Calculated properties

[rev-vdW-DF2] ordered GeSe0.5Te0.5 (space group Pmc2_1, No. 26): harmonic mean of the directional hole effective masses = 0.290 m_0
[DFT-r2SCAN] MgCd3S2Te2 (space group Cm) (remark: doubtful): harmonic mean of the directional hole effective masses = 0.335 m_0
[AK13] IrSbP (space group P2_1/c, No. 14): harmonic mean of the directional hole effective masses = 0.325 m_0
[DFT-r2SCAN] Ge2N2S (space group Cmc2_1, No. 36) (remark: doubtful): harmonic mean of the directional hole effective masses = 0.982 m_0
[SG4] RbGeF2Cl (space group P2_1/m, No. 11) (remark: doubtful): harmonic mean of the directional hole effective masses = 1.276 m_0
[DFT-r2SCAN] ordered Mg0.125Cd0.125Hg0.5Zn0.25Te (space group Cm, No. 8): harmonic mean of the directional hole effective masses = 0.105 m_0, energy relative to the composition-weighted average of CdHg2ZnTe4 and MgHg2ZnTe4 in their P3m1 forms = 0.118 meV per atom
[DFT-PBEsol] GaYN2 (space group P3m1, No. 156) (remark: doubtful): harmonic mean of the directional hole effective masses = 1.654 m_0
[WC] AuBS2 (space group P2_1, No. 4): harmonic mean of the directional hole effective masses = 0.654 m_0
[rVV10] Sn3Nb2S6Se4 (space group Cm, No. 8), ultrathin sheet, thickness 1 layer (remark: doubtful: the gap is so narrow that the bands may be inverted): harmonic mean of the directional hole effective masses = 0.340 m_0
[DFT-PBEsol] CdScCsCl6 (space group P312, No. 149) (remark: doubtful): harmonic mean of the directional hole effective masses = 6.232 m_0
[DFT-PBEsol] Ga2GeSe (space group I-42d): harmonic mean of the directional hole effective masses = 0.062 m_0, VRH shear modulus G = 31.42 GPa, Young's modulus (Voigt–Reuss–Hill average) = 80.01 GPa, elastic modulus C11 = 86.04 GPa, elastic modulus C12 = 46.68 GPa, elastic modulus C13 = 43.47 GPa
[DFT-r2SCAN] Al4Se5S (space group Cm): harmonic mean of the directional hole effective masses = 1.079 m_0, energy relative to the composition-weighted average of Al2S3 and Al2Se3 in their Imm2 forms = 1.929 meV per atom
[DFT-HSE06] Ba3CaO4 (space group Pm-3m): harmonic mean of the directional hole effective masses = 0.861 m_0, VRH shear modulus G = 42.67 GPa, Young's modulus (Voigt–Reuss–Hill average) = 109.3 GPa, elastic modulus C11 = 141.3 GPa, elastic modulus C12 = 54.16 GPa, elastic modulus C44 = 42.08 GPa
[r2SCAN+D3(BJ)] HgCa2Br6 (space group C2/m, No. 12) (remark: doubtful): harmonic mean of the directional hole effective masses = 1.169 m_0
[DFT-r2SCAN] Cs6TaNbPo8 (space group P-43m): harmonic mean of the directional hole effective masses = 0.961 m_0, energy relative to the composition-weighted average of Cs3TaPo4 and Cs3NbPo4 in their I-43m forms = 0.005 meV per atom
[DFT-HSE06] ordered Sr0.5Ca0.5B2C2 (space group I422, No. 97): harmonic mean of the directional hole effective masses = 0.483 m_0, VRH shear modulus G = 98.56 GPa, Young's modulus (Voigt–Reuss–Hill average) = 239.0 GPa, energy relative to the composition-weighted average of SrB2C2 and CaB2C2 in their I4/mcm forms = 11.51 meV per atom, Poisson's ratio (Hill) = 0.213, longitudinal sound speed in the polycrystalline material = 9.149 km s⁻¹